Formula  Symmetry  System  Functional  Remark  Result  observed
Ba1 Ca1 O6 Pb1 Zr1  Cm  (1,1) superlattice  DFT-PBEsol  -  conduction-band effective mass 0.42 m0  -
L12 Pt3Sn  Pm-3m  -  DFT (r2SCAN)  -  DOS within ~0.4 eV of E_F 0.318 states/eV per atom  -
Hf1 Sc2 Tl1  P4/mmm  -  DFT (r2SCAN)  -  E_form -0.18 eV per atom  -
Fe2 Si1 Zn1  P4/mmm  -  DFT-PBEsol  -  DOS within ~0.4 eV of E_F 0.961 states/eV per atom; near-E_F spin polarization -49.65 %; largest local magnetic moment (spin contribution) 0.711 μ_B  -
Ag1 C4 Cu1 N6  Amm2  (2,2) superlattice  HSE06+D3  -  computed bandgap energy 4.02 eV  -
Ca1 Mg1 O2 S2 Zn2  P3m1  (2,2) superlattice  DFT (r2SCAN)  -  volume 16.1 A^3/atom  -
C3 Nb2 Ta2  R3̄m  (2,2) superlattice  r²SCAN+SOC  doubtful: it includes the strain energy of another functional's geometry  E_form -0.72 eV per atom  -
Cu2Al  Pnma  -  MS-B86bl  doubtful: it includes the strain energy of another functional's geometry  E_form -0.24 eV per atom  Cu2Al (phase not stated): formation enthalpy = -16.5 kcal/mol (298 K)
V2SnSb  Pmma  2 + 2 superlattice  r²SCAN-L  -  DOS within ~0.4 eV of E_F 0.720 states/eV per atom  -
HfFeIr2Co2Al2  P-4m2  -  DFT-PBEsol  -  volume 13.5 A^3/atom  -
Ga1 Pd1  Pm3̄m  -  TM  -  DOS within ~0.4 eV of E_F 0.363 states/eV per atom  -
ReMoB2  I-4m2  1 + 1 superlattice  MACE-MPA-0 (machine-learned potential)  -  E_form -0.34 eV per atom  -
As1 Mo1 P1  Pca2₁  (2,2) superlattice  DFT (r2SCAN)  -  average distance between P and its 4 nearest neighbours 2.433 Å  -
Al2 La1 O6 Y1  P4/mmm  (1,1) superlattice  DFT (r2SCAN)  -  E_form -3.63 eV per atom  -
Cs3CuAgI  Pmma  2 + 2 superlattice  MS0  -  computed bandgap energy 0.26 eV  -
Al2SnBi2  I4/mmm  -  DFT (LDA)  -  computed bandgap energy 0.00 eV  -